We ran PBEsol on a neutral tellurium monovacancy (VTe) in a sheet of InTe (simulation box of 36 atoms) and found that its electron affinity is 4.6 eV.
We ran r²SCAN on B2AsSb [R3m] and found that its calculated widest gap near the Fermi level is 0.946 eV and its calculated gap between filled and empty levels is 0.946 eV.
Experiment gives the (110) surface of AlSb (F-43m) an electron affinity of 3.65 eV (single crystal, (110) face, photoelectric threshold minus gap). We ran LAK on the (110) facet of AlSb (6.5 Å thin film) and found that its electron affinity is 5.0 eV.
When neutral phosphorus on the nitrogen site (PN) in GaAlNP [Pmm2] (simulation box of 32 atoms) is calculated with PBEsol, the mean outward shift of the defect site's first shell of neighbours is 0.328 Å and the largest shift of a host atom is 0.387 Å.
We ran LDA on the (11-20) surface of MnFeNi [P3m1] (3.6 Å film) (remark: doubtful) and found that its work function is 4.6 eV.
We ran LDA on a neutral oxygen monovacancy (VO) (next to 2 Ge and 1 Si) in GeSiO₄ [Cmmm] (24-atom supercell, referenced to the pure elements) (remark: doubtful: it includes the strain energy of another functional's geometry) and found that its formation energy is 5.0 eV.
When silicon at the phosphorus position (SiP) in Y₂PF₃ [Cmmm] (site fraction 1/4) is calculated with optB88-vdW, the net spin moment of the cell is 0.999 μB and the largest spin moment on one atom is 0.211 μB.
We ran PBE+D3(BJ) on a sheet of SnPtS2SeTe [Pm] (1 layer) and found that its calculated band gap is 0.3 eV.